Computed values

ScAg2Zn (space group #63), (001) surface plane, 6.9 Å film
functional: LDA
remark: doubtful: it includes the strain energy of another functional's geometry
E_surf: 1.6 J/m^2

MnAuZn2 (space group I-4m2), (100) surface, 8.0 Å film
functional: PET-OMat-S (machine-learned potential)
E_surf: 1.1 J/m^2